O vacancy with added H near the amorphous ZrO2/amorphous Al2O3 interface, z = 5.2 Å into amorphous Al2O3, with z = 0 at interface 1 | r2SCAN (remark: one site in one model; the passivant doesn't stay bonded at the defect; its depth differs with its charge; this method missed its lab check) | relaxed O-H bond length, charge +3: 1.039 Å | oxygen–hydrogen harmonic stretching wavenumber, charge state +3: 2349 cm^-1 | anharmonic O–H stretch-mode frequency at charge state +3: 1704 cm^-1 | O-D stretch frequency in the harmonic approximation, charge state +3: 1710 cm^-1 | O-D local vibrational mode (LVM) frequency with anharmonic correction, charge state +3: 1357 cm^-1
Si dangling bond (backed by three O) with added OH near the interface of SiO2 on Si0.75Ge0.25(001) strained to Si, z = 3.6 Å into amorphous SiO2, with z = 0 at interface 2 | r2SCAN (remark: one site in one model; this method missed its lab check) | relaxed O-H bond length, charge 0: 0.962 Å | oxygen–hydrogen harmonic stretching wavenumber, charge state 0: 3785 cm^-1 | anharmonic O–H stretch-mode frequency at charge state 0: 3597 cm^-1 | O-D stretch frequency in the harmonic approximation, charge state 0: 2756 cm^-1 | O-D local vibrational mode (LVM) frequency with anharmonic correction, charge state 0: 2655 cm^-1
In dangling bond (backed by two P and one O) with added OH near the interface of HfO2 on In-terminated InP(001), depth 1.0 Å in InP from interface 2, between its lower cation-terminated (001) face and HfO2 | r2SCAN (remark: one site in one model; the passivant also bonds to other atoms; its depth differs with its charge; this method missed its lab check) | relaxed O-H bond length, charge 0: 0.965 Å | oxygen–hydrogen harmonic stretching wavenumber, charge state 0: 3750 cm^-1 | anharmonic O–H stretch-mode frequency at charge state 0: 3573 cm^-1 | O-D stretch frequency in the harmonic approximation, charge state 0: 2730 cm^-1 | O-D local vibrational mode (LVM) frequency with anharmonic correction, charge state 0: 2636 cm^-1